Computed values

Calculations on gallium on the silicon site neighboring zirconium on the silicon site in alpha-quartz SiO2 [P3221] (charge 0, spin 1/2, about C1 symmetry, nucleus: Ga with 4 O at 1.75 to 1.93 Å, part of the defect, 1.93 Å from the atom with the most spin) with HSE06 (remark: HSE06, which gave the structure, may spread the hole too far; the isotropic part lacks core polarization) yield an isotropic ⁶⁹Ga hyperfine coupling a of -73.3 MHz and an axial ⁶⁹Ga hyperfine coupling b (A∥ = a + 2b) of -1.20 MHz.
With HSE06, we obtain for a palladium interstitial in bixbyite La2O3 (each chemical potential set to the energy per atom of the pure element) (remark: a lower state may be missing; a hybrid suits this metal reservoir poorly; not checked against measurements) a formation energy with Fermi level in mid gap of 1.99 eV, a most stable charge with Fermi level in mid gap of 0.00 e, a formation energy with Fermi level at valence band top (charge +4) of -4.17 eV, a formation energy with Fermi level at valence band top (charge +2) of -2.19 eV, a formation energy with Fermi level at valence band top (charge +1) of -0.11 eV and a formation energy with Fermi level at valence band top (charge 0) of 1.99 eV.
Calculations on the gas-phase dissociation FeCpEt(CO)2 → FeCpEt(CO) + CO with B2GP-PLYP-D3(BJ)//ωB97X-D3(BJ) (remark: not checked against measurements; a ground state's spin is unsure) yield a bond dissociation energy at 0 K of 1.70 eV.
Calculations on an O atom (bonded to 3 Hf at 2.03 to 2.12 Å; 2.8 Å from the defect's centre; 5.8 Å into the amorphous HfO2 from the other interface) at interstitial H (charge -1; 4.2 Å into the amorphous HfO2 from the interface) in a stack of bilayer of a-HfO2 on top of a-Al2O3 with HSE06 ΔSCF (remark: atoms' shifts narrowly missed their lab check; one small model of the interface; includes a wider rearrangement of the stack) yield a core-level O 1s binding-energy shift (relative to the mean line inside the amorphous HfO2 without the defect) of -0.28 eV.
Calculations on phosphorus on the silicon site neighboring vanadium on the silicon site in 4H-SiC (4H polytype, charge 0, spin 1, on the quasi-cubic site of Si and the quasi-cubic site of Si, about C1 symmetry, nucleus: V with 4 C at 2.01 to 2.06 Å, part of the defect and with the most spin) with PBEsol on HSE06 geometries yield a net spin on the atom (in its Voronoi cell) of 1.689 electrons.
Calculations on an interstitial B atom beneath the Rh(100) surface (1.7 B atoms/nm², lowest-energy site within 2.15 Å below the surface) with RPBE on rescaled rev-vdW-DF2 geometries (remark: the same calculation in rev-vdW-DF2 missed its lab check on pure metals) yield an absorption energy (B taken from gaseous BH3 minus 3/2 H2, negative if exothermic) of -1.16 eV and an energy relative to B on the surface of 0.95 eV.
Calculations on InMe3 adsorbed on AlN(10-10), with one OH on each top Al and one H on each top N (intact molecule, surface coverage 1.08 nm^-2) with r2SCAN+rVV10 (remark: the surface is metastable, as it has a lower form) yield a deformation energy of the surface of 0.21 eV, a deformation energy of the adsorbate of 0.10 eV, an interaction energy of the deformed adsorbate and surface of -1.33 eV and a nonlocal dispersion term of the adsorption energy of -0.36 eV.
Calculations on aqueous [Sb(OH)6]⁻ + C2H2O4 ⇌ [Sb(C2O4)(OH)4]⁻ + 2 H2O (ligand, in any protonation state: oxalate) with r2SCAN-D4/SMD//B3LYP-D4 with 12 explicit outer waters (remark: not checked against measurements, and ωB97M-V/SMD's mean absolute error on binding constants is 2.5 log units) yield a log10 of the equilibrium constant at 25 °C of 6.0.
With rev-vdW-DF2, we obtain for CCCCC on the Al/Co-terminated (110) surface of CoAl at an initial I coverage of 3.3 atoms nm⁻² (surface cell area 0.91 nm²) a net Bader charge on the adsorbate of -2.61 e, a work function change on adsorption of 0.13 eV and a highest harmonic wavenumber of the adsorbate of 1754 cm-1.
Calculations on HCOOH* → HCOO* + H* on Mo(110) already carrying 2.7 × 10¹⁴ N(CH3)2/cm² (surface cell area 1.12 nm²) with r2SCAN+rVV10//rev-vdW-DF2 (remark: the same calculation in rev-vdW-DF2 missed its lab check on clean surfaces' barriers; any barrier to entering the layer is left out) yield an energy of the transition state relative to the gas-phase reactant of -1.46 eV.
With LAK on r2SCAN+rVV10 geometries, we obtain for selenium-doped 2H-MoS2 (P63/mmc) at a doping level of 3.7×10²⁰ atoms/cm³ (1% S-site substitution) (ordered uncharged dopants in a bulk layered crystal, r2SCAN+rVV10-optimized lattice of the undoped material, spin-orbit effects ignored) (remark: not checked against measurements) a shift of the valence band edge on doping (aligned at the host's cores) of -0.001 eV, a spectral weight kept by the valence band edge of 100 %, a share of the valence band edge on Se of 0.3 %, a shift of the conduction band edge on doping (aligned at the host's cores) of -0.004 eV, a spectral weight kept by the conduction band edge of 100 % and a share of the conduction band edge on Se of 0.4 %.
Calculations on single Cd atom on unsupported 1H-phase WSe2 monolayer with a pore left by removing one W and its full shell of six Se with r2SCAN+rVV10 (remark: not checked against measurements; the empty opening is metastable; the atom falls into the opening, which then holds it; leaving the opening costs more) yield a barrier to pass through the sheet from where it lands of 0.00 eV.
With r2SCAN ΔSCF on r2SCAN+rVV10 geometries, we obtain for a surface O atom (bonded to H and In, and to Ga of the adsorbate; 0.8 Å above the adsorbate-free surface's top heavy atom) beside the adsorbed product of the step O-GaMe2* + H2O → O-GaMe(OH)* + CH4 (earlier: GaMe3 binds at O-H and loses Me as CH4) on bixbyite-phase In2O3(111) after hydroxylation, with 3.4 OH/nm² in bridging positions (surface coverage 0.56 nm⁻²) (remark: its lab check passed, but had no case like this; the product may have lower forms) a core-level O 1s binding energy (from the vacuum level of the adsorbate-free surface, calibrated to one measured line) of 536.05 eV, a core-level O 1s binding-energy shift (relative to the substrate's own line) of 2.18 eV, an initial-state part of the O 1s shift (relative to the substrate's own line) of 0.77 eV and a final-state (screening) part of the O 1s shift (relative to the substrate's own line) of 1.41 eV.
With HSE06 on r2SCAN geometries, we obtain for an O atom (bonded to 2 Ga and 1 Zn; to 2 Ga without the defect; 2.88 Å from the defect) at an O vacancy holding one H (charge -1; as H on metal; the missing O was bonded to 1 In, 2 Ga and 1 Zn; nearest metals Ga at 1.6 Å, Ga at 1.8 Å, Zn at 2.5 Å, In at 2.8 Å and Ga at 3.3 Å) in amorphous In-Ga-Zn oxide (In:Ga:Zn = 2:3:1) (remark: such values missed their lab check; a learned potential made the glass; metals trap two of the electrons, and in HSE06 such forms are almost never as stable as charge +1) a quadrupole coupling C_Q of ¹⁷O of -2.89 MHz.
With DD-r2SCAN, we obtain for N on O's site in Si2N2O [Cmc21] (net spin 1 μB at charge 0 and 0 μB at charge -1) (remark: such values missed their lab check) an emission width at 0 K (electron capture at charge 0) of 0.69 eV and an emission width at 0 K (hole capture at charge -1) of 0.67 eV.
With r2SCAN+rVV10, we obtain for t-phase ZrO2 (P42/nmc) doped with 3.12% La (cation-site basis) and 1.56% H (anion-site basis) (zero external stress, random alloy modelled by one Zr31LaO63H SQS) (remark: not checked against measurements) a mean optical permittivity of 5.10.
With harmonic transition-state theory on optB88-vdW//rev-vdW-DF2, we obtain for the reaction TiCpCl3* → TiCl3* + (Cp)* on Al-terminated Al3Ti(110) precovered with 2.9 CH3CH(CH2)CH3 per nm² (surface cell area 1.4 nm²) (remark: the same calculation in rev-vdW-DF2 missed its lab check on clean surfaces' barriers; the barrier may be too high, as the path starts above the reactants' lowest state; the layer rearranges into a higher form than its reference, and a lower one may exist; the search may have missed a lower arrangement of the layer; may be too fast, as any rise to the separated fragments isn't counted) a log10 of the reaction probability per collision from the gas (300 °C, if the layer doesn't block it) of -10.7.
With HSE06, we obtain for a cobalt interstitial in zinc blende Si0.5Ge0.5 (an ordered alloy, charge 0, spin 3/2, about Td symmetry, nucleus: Ge with 4 Si at 2.40 to 2.43 Å and 1 Co at 2.80 Å, 2.8 Å from the atom with the most spin, mean of 6 alike) (remark: the isotropic part lacks core polarization) an isotropic ⁷³Ge hyperfine coupling a of -6.56 MHz and an axial ⁷³Ge hyperfine coupling b (A∥ = a + 2b) of 0.10 MHz.
Calculations on an O atom (bonded to 3 Hf at 2.01 to 2.10 Å; 3.1 Å from the defect's centre; 2.7 Å into the amorphous HfO2 from the interface) at an O vacancy with added 2 H (charge -2; 1.1 Å into the amorphous HfO2 from the interface) in a stack of bilayer of a-HfO2 on top of a-SiO2 with HSE06 ΔSCF (remark: atoms' shifts narrowly missed their lab check; one small model of the interface) yield a core-level O 1s binding-energy shift (relative to the same atom without the defect) of -0.78 eV.
Calculations on the H-elimination step cyclo[C(CH3)CH2CH2CH2CH]* → cyclo[C(CH3)CH2CH2CHCH]* + H* on an Ir(100) slab with harmonic transition-state theory on r2SCAN+rVV10//rev-vdW-DF2 (remark: the same calculation in rev-vdW-DF2 missed its lab check on barriers) yield a log10 of the forward rate constant in s⁻¹ (200 °C) of 10.2, a log10 of the forward rate constant in s⁻¹ (300 °C) of 10.7, a log10 of the forward rate constant in s⁻¹ (400 °C) of 11.1, a log10 of the backward rate constant in s⁻¹ (300 °C, per site at unit coverages) of 4.7 and a log10 of the reaction probability per collision from the gas (300 °C) of 0.0.
With PW6B95-D3(BJ)//ωB97X-D3(BJ), we obtain for the vapor-phase ligand metathesis of RuCl4 with SiH2I2 giving RuCl3I and SiH2ClI (remark: not checked against measurements; a ground state's spin is unsure) a reaction enthalpy at 298 K of -54.1 kJ/mol.
With r2SCAN, we obtain for a Si vacancy with added 3 H near the interface of pseudomorphic Si0.75Ge0.25 on Si(001) (in the silicon, 3.4 Å away from interface 1) (remark: one site in one model; not checked against measurements) a passivation reaction energy (negative if exothermic) exchanging atoms with H2 molecules (Fermi level at mid-gap of Si0.75Ge0.25) of -2.16 eV.
Calculations on the reactant complex of the gas-phase silylation Cu(P(CH3)3)(acac) + Si2H6 → Cu(P(CH3)3)(SiH3) + SiH3OC(CH3)(CHC(CH3)(O)) (singlet; acac: acetylacetonate) with ωB97X-D3(BJ) yield an entropy at 298 K and 1 bar relative to the separated reactants of -168.4 J/(mol K) and a total Hirshfeld charge on the first reactant's atoms of 0.12 e.
Calculations on an O atom (neighbours Ga at 1.79 Å (which has 4 O), Ga at 1.97 Å (5 O), In at 2.11 Å (6 O)) in amorphous In-Ga-O with In:Ga = 1:2 (quenched sample no. 7, free of defects, convolved with a 1 eV broadening function, energies calibrated on the observed peak of ZnO) with LAK with a full core hole on r2SCAN geometries (remark: such values missed their lab check; a learned potential made the glass) yield an onset of the O K-edge absorption (where the cross-section reaches 0.25 Mb) of 532.29 eV, a centroid of the O K-edge absorption (over 528 to 548 eV) of 538.74 eV, a peak energy of the O K-edge absorption (1st of 4 peaks) of 534.0 eV, a peak energy of the O K-edge absorption (2nd of 4 peaks) of 535.8 eV, a peak energy of the O K-edge absorption (3rd of 4 peaks) of 540.4 eV and a peak energy of the O K-edge absorption (4th of 4 peaks) of 544.7 eV.